DFT results

AlAs in F-43m, under a constant hydrostatic pressure of 8 GPa, in tension along [111], other stresses relaxed, stress and strain counted from the hydrostatic state / r2SCAN / distance between the Al-As neighbours that the load stretches most (at 0% tensile strain) 2.387 Å / distance between the Al-As neighbours that the load stretches most (at 1% tensile strain) 2.397 Å / distance between the Al-As neighbours that the load stretches most (at 2.5% tensile strain) 2.413 Å / distance between the Al-As neighbours that the load stretches most (at 5% tensile strain) 2.444 Å / distance between the Al-As neighbours that the load stretches most (at 7.5% tensile strain) 2.479 Å / distance between the Al-As neighbours that the load stretches most (at 10% tensile strain) 2.522 Å